Within transition-state theory on optB88-vdW//r2SCAN+rVV10, the reaction [C2H3O2]* + Ru(EtCp)2 → EtCp* + [C2H3O2]Ru(EtCp)* (Ru(EtCp)2 = bis(ethylcyclopentadienyl)ruthenium) at a full inhibitor layer of acetic acid (bound by AcOH → C2H3O2* + ½ H2; 7.6 per nm²) on clean Ru(0001) (supercell area 1.57 nm², p<sub>gas</sub> = 10 Pa) (remark: not checked against measurements; from a constrained structure, not a true saddle; its electronic state is in doubt; the final products' energy is unknown; with estimated vibrations) is found to have a lg(r<sub>net</sub> / s⁻¹) per site, competing pathways excluded, T = 150 °C of -87.9, a lg(r<sub>net</sub> / s⁻¹) per site, competing pathways excluded, T = 250 °C of -71.4 and a lg(r<sub>net</sub> / s⁻¹) per site, competing pathways excluded, T = 350 °C of -60.1. The reaction Mo(CO)6 → Mo(CO)5* + CO at a full inhibitor layer of 2,2,6,6-tetramethyl-3,5-heptanedione (enol) (bound by Hthd + OH* → C11H19O2* + H2O; 1.4 per nm²), less one molecule per cell, on amorphous SiO2 with 4.1 OH per nm² (1.45 nm² cell, gas at 10 Pa) was studied in transition-state theory on optB88-vdW//r2SCAN+rVV10 (remark: not checked against measurements; from a constrained structure, not a true saddle; one patch of a glass that a learned potential made; the slab has a lower form; with estimated vibrations), where its lg(r<sub>net</sub> / s⁻¹) per site, competing pathways excluded, T = 150 °C equals -6.0, its lg(r<sub>net</sub> / s⁻¹) per site, competing pathways excluded, T = 250 °C equals -4.9 and its lg(r<sub>net</sub> / s⁻¹) per site, competing pathways excluded, T = 350 °C equals -4.2. Within transition-state theory on optB88-vdW//r2SCAN+rVV10, the reaction N-H* + Hf(MeCp)2Me(OMe) → N-Hf(MeCp)2Me* + MeOH (Hf(MeCp)2Me(OMe) = methoxo(methyl)bis(methylcyclopentadienyl)hafnium) at a full inhibitor layer of acetic acid (bound by AcOH + NH2* → C2H3O2* + NH3; 4.3 per nm²), less one molecule per cell, on amorphous Si<sub>3</sub>N<sub>4</sub> with 4.3 NH<sub>2</sub> and 4.3 NH per 100 Å² of surface (supercell area 1.16 nm², p<sub>gas</sub> = 10 Pa) (remark: not checked against measurements; a spectator ligand has slipped on or left its metal; its edge-sharing tetrahedra may be unusually reactive; one patch of a glass that a learned potential made; the slab has a lower form; with estimated vibrations) is found to have a lg(r<sub>net</sub> / s⁻¹) per site, competing pathways excluded, T = 150 °C of -19.1, a lg(r<sub>net</sub> / s⁻¹) per site, competing pathways excluded, T = 250 °C of -16.2 and a lg(r<sub>net</sub> / s⁻¹) per site, competing pathways excluded, T = 350 °C of -14.4. Within transition-state theory on rev-vdW-DF2//r2SCAN+rVV10, the reaction Hf(NMe2)4 → Hf(NMe2)3* + NMe2* (Hf(NMe2)4 = tetrakis(dimethylamido)hafnium) on clean (100) surface of TiN (supercell area 1.16 nm², p<sub>gas</sub> = 10 Pa) (remark: this method missed its lab check on sticking probabilities; crowded by its periodic images; the product can fall back, so it assumes a further step that takes 1 s; with estimated vibrations) is found to have a lg(r<sub>net</sub> / s⁻¹) per site, competing pathways excluded, T = 150 °C of -8.1, a lg(r<sub>net</sub> / s⁻¹) per site, competing pathways excluded, T = 250 °C of -6.9, a lg(r<sub>net</sub> / s⁻¹) per site, competing pathways excluded, T = 350 °C of -6.3 and a lg(r<sub>net</sub> / s⁻¹) per site, competing pathways excluded, T = 450 °C of -8.1. Within transition-state theory on r2SCAN+rVV10, the reaction O-H* + Hf(NEtMe)4 → O-Hf(NEtMe)3* + HNEtMe (Hf(NEtMe)4 = tetrakis(ethylmethylamido)hafnium) on a-Ta<sub>2</sub>O<sub>5</sub> with a surface OH coverage of 4.7 per nm² (supercell area 1.27 nm², p<sub>gas</sub> = 10 Pa) (remark: this method missed its lab check on sticking probabilities; an upper limit; crowded by its periodic images; no saddle was found; one patch of a glass that a learned potential made; the slab has a lower form) is found to have a lg(r<sub>net</sub> / s⁻¹) per site, competing pathways excluded, T = 150 °C of 4.1, a lg(r<sub>net</sub> / s⁻¹) per site, competing pathways excluded, T = 250 °C of 4.1, a lg(r<sub>net</sub> / s⁻¹) per site, competing pathways excluded, T = 350 °C of 4.0 and a lg(r<sub>net</sub> / s⁻¹) per site, competing pathways excluded, T = 450 °C of 4.0. Within transition-state theory on r2SCAN+rVV10, the reaction Mo(CO)6 → Mo(CO)5* + CO* at a full inhibitor layer of 1-hexyne (bound by BuCCH → C6H9* + ½ H2; 5.4 per nm²), less one molecule per cell, on clean W(110) (supercell area 1.48 nm², p<sub>gas</sub> = 10 Pa) (remark: not checked against measurements; a structure isn't fully relaxed; an upper limit; from a constrained structure, not a true saddle; its electronic state is in doubt; other bonds change too; the final products' energy is unknown; the top may be a constrained point on the way into the layer; the true top may be higher; with estimated vibrations) is found to have a lg(r<sub>net</sub> / s⁻¹) per site, competing pathways excluded, T = 150 °C of -18.9, a lg(r<sub>net</sub> / s⁻¹) per site, competing pathways excluded, T = 250 °C of -15.8 and a lg(r<sub>net</sub> / s⁻¹) per site, competing pathways excluded, T = 350 °C of -13.7. Within transition-state theory on r2SCAN+rVV10, the reaction [C2H3O2]* + Hf(MeCp)2Me(OMe) → Me* + [C2H3O2]Hf(MeCp)2(OMe)* (Hf(MeCp)2Me(OMe) = methoxo(methyl)bis(methylcyclopentadienyl)hafnium) at a full inhibitor layer of acetic acid (bound by AcOH + OH* → C2H3O2* + H2O; 6.7 per nm²), less one molecule per cell, on a-HfO<sub>2</sub> with a surface OH coverage of 6.7 per nm² (supercell area 1.19 nm², p<sub>gas</sub> = 10 Pa) (remark: not checked against measurements; one patch of a glass that a learned potential made; the product can fall back, so it assumes a further step that takes 1 s; with estimated vibrations) is found to have a lg(r<sub>net</sub> / s⁻¹) per site, competing pathways excluded, T = 150 °C of -23.9, a lg(r<sub>net</sub> / s⁻¹) per site, competing pathways excluded, T = 250 °C of -22.6 and a lg(r<sub>net</sub> / s⁻¹) per site, competing pathways excluded, T = 350 °C of -21.8. The reaction Ru(EtCp)2 → C14H17Ru* + H* (by C-H scission; Ru(EtCp)2 = bis(ethylcyclopentadienyl)ruthenium) at a full inhibitor layer of ethanol (bound by EtOH → C2H5O* + ½ H2; 4.7 per nm²), less one molecule per cell, on clean Cu(111) (supercell area 1.48 nm², p<sub>gas</sub> = 10 Pa) was studied in transition-state theory on r2SCAN+rVV10 (remark: not checked against measurements; an unconfirmed saddle; assumes that the H is carried off; the inhibitors move aside, over an unknown barrier; with estimated vibrations), where its lg(r<sub>net</sub> / s⁻¹) per site, competing pathways excluded, T = 150 °C equals -6.2, its lg(r<sub>net</sub> / s⁻¹) per site, competing pathways excluded, T = 250 °C equals -5.2 and its lg(r<sub>net</sub> / s⁻¹) per site, competing pathways excluded, T = 350 °C equals -4.4.